* tetragonal GaVTi$_{2}$ [P4$_{2}$/mmc]: r2SCAN zz component of the Ti electric-field-gradient tensor in its principal axis system 4.00 ×10²¹ V/m², η$_{Q}$(Ti) 0.01, abs(C$_{Q}$) for Ti 23.9 MHz, highest nuclear quadrupole resonance frequency of titanium 5.12 MHz, zz component of the V electric-field-gradient tensor in its principal axis system 0.75 ×10²¹ V/m², η$_{Q}$(V) 0.00
* tetragonal Pt$_{3}$NiCa$_{2}$Ge$_{4}$ [P$\bar{4}$m2]: r2SCAN zz component of the Ca electric-field-gradient tensor in its principal axis system 1.01 ×10²¹ V/m², η$_{Q}$(Ca) 0.20, abs(C$_{Q}$) for Ca 0.999 MHz, highest nuclear quadrupole resonance frequency of calcium 0.213 MHz, zz component of the Ni electric-field-gradient tensor in its principal axis system 0.82 ×10²¹ V/m², η$_{Q}$(Ni) 0.00
* monoclinic C$_{5}$H$_{5}$CuIN$_{3}$O$_{2}$ [P2$_{1}$/c]: r²SCAN+rVV10 zz component of the Cu electric-field-gradient tensor in its principal axis system -4.98 ×10²¹ V/m², η$_{Q}$(Cu) 0.32, abs(C$_{Q}$) for Cu 26.5 MHz, highest nuclear quadrupole resonance frequency of copper 13.5 MHz, zz component of the I electric-field-gradient tensor in its principal axis system -25.5 ×10²¹ V/m², η$_{Q}$(I) 0.67
* BaAu6Ge4 [P1]: r2SCAN zz component of the Ba electric-field-gradient tensor in its principal axis system 2.22 ×10²¹ V/m², η$_{Q}$(Ba) 0.91, abs(C$_{Q}$) for Ba 12.7 MHz, highest nuclear quadrupole resonance frequency of barium 7.15 MHz